Calculated properties

compound & space group & case & method & remark & migration energy for three-dimensional diffusion excluding zero-point energy [eV] & activation barrier for 3D migration including zero-point vibrational energy [eV] \\
\hline
TiC & Fm-3m, cubic & I_i migration, at rest I takes a site of C and pushes that atom out & DFT (r2SCAN) & not checked against measurements; the small cell strains the interstitial, raising its energy; the small cell strains the saddle, raising its energy; a lower path may have been missed & 5.75 & 5.74 \\